r2SCAN predicts that Rb<sub>2</sub>Na<sub>2</sub>MgZn<sub>3</sub>As<sub>4</sub> (Fmm2) (external pressure of 1.5 GPa) has a calculated E<sub>g</sub>^dir of 0.860 eV.
vdW-DF-cx predicts that Ta<sub>2</sub>MoIr (P4/mmm) has a density of states N(E) averaged over approximately E<sub>F</sub> ± 0.2 eV of 0.627 states/eV per atom and an average Fermi velocity of 4.697 10⁵ m/s.
PET-OMat-S (machine-learned potential) gives V<sub>4</sub>AlZn<sub>5</sub> (P1) a Voigt–Reuss–Hill shear modulus of 24.46 GPa, an isotropic Young's modulus in the Voigt–Reuss–Hill (VRH) scheme of 68.53 GPa, a Poisson's ratio (Voigt–Reuss–Hill average) of 0.401, a polycrystalline P-wave velocity of 4.763 km s⁻¹, a v<sub>t</sub> (polycrystal) of 1.937 km s⁻¹ and a Debye temperature from elastic wave velocities of 269.6 K.
PET-OMat-S (machine-learned potential) predicts that TiNb4 (C2/m) (remark: without LO-TO splitting) has a maximum zone-center phonon frequency (no LO-TO splitting) of 182 1/cm.
PBEsol+DMFT gives gamma titanium aluminide a long-time d-shell moment in the paramagnet (maximum over sites) of 0.302 μ_B, a largest equal-time local magnetic moment of any d shell of 1.660 μ_B and an effective mass enhancement of 1.307.
PBEsol predicts that Ta<sub>2</sub>PtAl<sub>3</sub> (R-3m) has a density of states N(E) averaged over approximately E<sub>F</sub> ± 0.2 eV of 0.436 states/eV per atom, a Voigt–Reuss–Hill shear modulus of 122.5 GPa, an isotropic Young's modulus in the Voigt–Reuss–Hill (VRH) scheme of 302.9 GPa, an elastic constant C<sub>11</sub> of 335.9 GPa, an elastic constant C<sub>12</sub> of 97.33 GPa and an elastic constant C<sub>13</sub> of 117.3 GPa.
r2SCAN gives Mn<sub>2</sub>Mo (Fmmm) (remark: doubtful) a cell parameter a of 4.497 angstrom, a unit cell dimension b of 4.498 angstrom, a unit-cell parameter c of 8.597 angstrom, a ρ of 7.862 g cm⁻³, a mean nearest-neighbor separation of 2.634 angstrom and an average distance d<sub>avg</sub> from Mo to the 14 nearest atoms of 2.832 angstrom.
PET-OMat-S (machine-learned potential) predicts that AgPd<sub>5</sub>Al<sub>4</sub> (P4/mmm) has a bulk modulus B of 137 GPa.
HSE06 gives Pb<sub>5</sub>Se<sub>4</sub>Te (C2/m) (under uniaxial strain of +1.5% in the [001] direction) a calculated E<sub>g</sub>^dir of 0.884 eV, a ΔE vs. the undeformed cell of 1.005 meV/atom and a uniaxial stress (tension positive) of 0.718 GPa.
r²SCAN+D3(BJ)+SOC predicts that CdZnSeTe (P3m1) has a V/N of 28.2 Å3/atom.
SevenNet-0 (machine-learned potential) predicts that Al<sub>4</sub>BN<sub>5</sub> (R3m) has an elastic constant C<sub>11</sub> of 249.1 GPa, an elastic constant C<sub>12</sub> of 275.1 GPa, an elastic constant C<sub>13</sub> of 112.5 GPa, an elastic constant C<sub>33</sub> of 499.5 GPa and an elastic constant C<sub>44</sub> of 75.34 GPa.
PBEsol predicts that WPt (P-1) has an EPC constant λ of 0.362 and a mean free path l<sub>e</sub> of conduction electrons at 300 K of 7.592 nm.
r2SCAN predicts that Pb<sub>2</sub>Zn<sub>2</sub>S<sub>3</sub>Te (R3m) has a ρ of 5.718 g cm⁻³, a mean nearest-neighbor separation of 2.575 angstrom, a cell parameter a of 3.986 angstrom, a unit-cell parameter c of 48.70 angstrom and a Pb-site bond length averaged over the 4 nearest neighbours of 2.993 angstrom.
r2SCAN gives V4ZnAlC2 (P-6m2) a bulk resistivity at room temperature of 48.1 uOhm cm.
CAM-B3LYP gives AuCuGa<sub>2</sub>Se<sub>4</sub> (I-4) a V/N of 23.6 Å3/atom.
PBEsol gives Ge<sub>3</sub>C (P-4m2) a V/N of 16.8 Å3/atom.
r²SCAN+rVV10+SOC gives Sn<sub>3</sub>S<sub>2</sub>Se<sub>2</sub>Te<sub>2</sub> (P3m1) a density of states N(E) averaged over approximately E<sub>F</sub> ± 0.2 eV of 0.202 states/eV per atom.
SevenNet-0 (machine-learned potential) gives Ca<sub>2</sub>TaNbO<sub>7</sub> (Cm) a formation energy of -2.99 eV per atom.
r²SCAN+rVV10 gives LaSc<sub>2</sub>In<sub>3</sub>N<sub>6</sub> (P3m1) (remark: doubtful) a harmonic average of the effective mass of holes over crystal directions of 0.499 m₀.
PBEsol gives bismuth indate (R3c) a wavenumber of the lowest-lying optical phonon at the Brillouin zone centre (negative if imaginary) of 83.13 1/cm, a directionally averaged lattice thermal conductivity κ<sub>L</sub> at 300 K of 4.649 W/mK, a phonon thermal conductivity κ<sub>ph</sub> in the plane normal to c at 300 K of 4.556 W/mK, a κ<sub>L</sub> along the c axis at 300 K of 4.836 W/mK and a mean phonon thermal conductivity κ<sub>ph</sub> at 300 K, excluding phonon-isotope scattering of 4.650 W/mK.
SCAN+rVV10 predicts that Y<sub>2</sub>TiRh<sub>3</sub> (P4/mmm) (keeping the Sc<sub>2</sub>TiRh<sub>3</sub> lattice) has a density of states N(E) averaged over approximately E<sub>F</sub> ± 0.2 eV of 0.624 states/eV per atom.
r²SCAN+rVV10 gives ZrHf<sub>2</sub>SSe<sub>5</sub> (P3m1) (under uniaxial strain of -0.5% in the [11-20] direction) (remark: without LO-TO splitting) a maximum zone-center phonon frequency (no LO-TO splitting) of 321 1/cm.
HSE12+SOC predicts that B19 WIr (Pmma) (-2.25% biaxial strain in the (010) plane) has a density of states N(E) averaged over approximately E<sub>F</sub> ± 0.2 eV of 0.391 states/eV per atom, an average Fermi velocity of 6.717 10⁵ m/s, a ΔE vs. the undeformed cell of 37.59 meV/atom and an average in-plane stress (tensile positive) of -19.30 GPa.
rev-vdW-DF2 predicts that MgZnGe<sub>2</sub>As<sub>4</sub> (I-4) has a V/N of 24.2 Å3/atom.